Sr3CaPt2Cu2Al8 in Cm / DFT (r2SCAN) / mean nearest-neighbour (NN) distance of strontium for a coordination number of 15 3.468 Å / mean nearest-neighbour (NN) distance of calcium for a coordination number of 15 3.453 Å